DFT results

WTeO6 in R-3, No. 148, element: Te; r2SCAN, harmonic; 1D u_rms(Te) at 298 K (r2SCAN): 0.05 Å